crystal & space group & case & observed & functional & remark & result \\
\hline
rhombohedral lanthanum cobalt hydride (LaCoH$_6$) & R-3m & - & - & PET-OMat-S (machine-learned potential) & - & elastic constant C44 36.88 GPa; highest zone-centre vibration of the computed cell 1895 cm⁻¹; Poisson's ratio (Hill average) 0.232; longitudinal speed of sound in a polycrystal 5.038 km/s; transverse speed of sound in a polycrystal 2.978 km/s; elastic Debye temperature 482.8 K \\
tetragonal yttrium scandium oxide (Y$_2$Sc$_2$O) & P4/mmm & external pressure of 6 GPa & - & r2SCAN & - & change in volume -7.499 % \\
Ag3CuBr8 & R-3m & - & - & GFN1-xTB (tight binding) & - & theoretical band gap 0.0 eV \\
tetragonal magnesium tin oxide (Mg$_4$SnO$_5$) & I4 & - & - & r2SCAN & - & mean electron effective mass 0.71 m_e \\
Ta4Re & I4/m & - & - & r2SCAN & - & volume 17 Å³/atom \\
monoclinic Ni-Co-Ag compound Ni$_5$Co$_2$Ag$_4$ & Cm & - & - & r2SCAN & - & formation energy 0.3 eV/atom \\
orthorhombic Mn-V-Rh compound MnVRh$_{10}$ & Imm2 & - & - & SevenNet-0 (machine-learned potential) & not the ground state & formation energy -0.1 eV/atom \\
monoclinic ordered PbS$_{0.625}$Se$_{0.375}$ & C2/m & C2/m-ordered, unlike-pair fraction 46% & - & SOGGA11 & doubtful: it includes the strain energy of another functional's geometry & energy relative to the Cm order with 42% unlike pairs -1.254 meV/atom \\
orthorhombic CI$_3$F & Pnma & external pressure of 6 GPa & - & rVV10 & doubtful & mean electron effective mass 0.98 m_e \\
triclinic ordered AgSn$_{0.5}$Ge$_{0.5}$SiP$_3$ & P1 & P1-ordered, unlike-pair fraction 71% & - & HISS & doubtful & theoretical band gap 0.6 eV \\
monoclinic ordered PdSe$_{0.5}$S$_{1.5}$ & P2$_1$ & -1.6% biaxial strain parallel to (001) & - & r²SCAN+rVV10 & - & longest distance from Se to its first shell of neighbours 2.425 Å; strain normal to the (001) plane 2.886 % \\
trigonal vanadium tin telluride (VSn$_4$Te$_{10}$) & P-3m1 & - & - & LDA & - & density of states within about 0.4 eV of the Fermi level 0.778 states/eV per atom; spin polarisation near the Fermi level 21.00 %; largest spin moment on one atom 2.347 μB \\
trigonal ordered Ba$_{0.5}$Sr$_{0.5}$In$_2$O$_4$ & P-31m & - & - & WC & doubtful: it includes the strain energy of another functional's geometry & formation energy -1.8 eV/atom \\
YPb2 & Cmcm & - & YPb2 (phase not stated): formation enthalpy -111.7 kJ/mol (direct isoperibol calorimetry) & r2SCAN & - & formation energy -0.5 eV/atom \\
C₁₂H₈AgN₅O₃ & C2 & at 6 GPa & - & DD-r²SCANH & - & theoretical band gap 4.1 eV \\
Ti4CoAl3 & Cm & +0.5% biaxial strain in the (001) plane & - & HSE06 & - & volume 15 Å³/atom \\
monoclinic C$_6$H$_{12}$N$_2$Te$_4$Sn & C2/c & - & - & rVV10 & doubtful & hole mass (harmonic mean over directions) 0.836 m_e \\
triclinic C$_{26}$H$_8$Br$_2$F$_{14}$N$_2$O$_4$ & P-1 & - & - & r²SCAN+D3(BJ) & - & shear modulus (Hill average) 3.90 GPa; Young's modulus (Hill average) 10.48 GPa; Poisson's ratio (Hill average) 0.344 \\
orthorhombic PbTlIBr$_2$ & Cmc2$_1$ & cell parameters taken from CsPbIBr$_2$ & - & optPBE-vdW & doubtful & hole mass (harmonic mean over directions) 1.158 m_e \\
Pb2CdBeTe4 & P3m1 & - & - & PBEsol & - & mean electron effective mass 0.56 m_e \\
rhombohedral scandium zirconium phosphide (ScZrP$_2$) & R-3m & - & - & r2SCAN & - & density of states within about 0.2 eV of the Fermi level 0.374 states/eV per atom; mean Fermi velocity 6.397 10⁵ m/s; shear modulus (Hill average) 77.82 GPa; Young's modulus (Hill average) 192.2 GPa; elastic constant C11 220.8 GPa; elastic constant C12 61.00 GPa \\
trigonal WNbSe$_2$Te$_2$ & P3m1 & +0.5% biaxial strain parallel to (0001) & - & r²SCAN+rVV10 & - & energy relative to the unstrained cell 0.568 meV/atom; mean in-plane stress, positive in tension 0.848 GPa \\
monoclinic KHSe & P2$_1$/m & - & - & r2SCAN & doubtful: it relaxed to a cell whose proportions differ from the given one's by over 8%; without LO-TO splitting & highest zone-center phonon frequency 2375 cm-1 \\
orthorhombic Ni-Au compound Ni$_5$Au$_3$ & Cmmm & - & - & PBEsol & without LO-TO splitting & highest zone-center phonon frequency 249 cm-1 \\